Calculated properties

## adsorbate-free Rh(111), surface Rh atom (bonded to 9 Rh, and to O of the adsorbate; 0.1 Å above the adsorbate-free surface's top heavy atom; one of 2 alike) beside intact adsorbed RuO4, surface coverage 1.01 nm⁻²
RPBE ΔSCF on r2SCAN+rVV10 geometries results
remark: its lab check passed, but had no case like this; partly dissociated, with a bond stretched by over 18%; at best metastable, as a reacted form is lower
core-level Rh 3d5/2 binding energy (from the Fermi level, calibrated to one measured line): 307.18 eV
core-level Rh 3d5/2 binding-energy shift (relative to the substrate's own line): -0.04 eV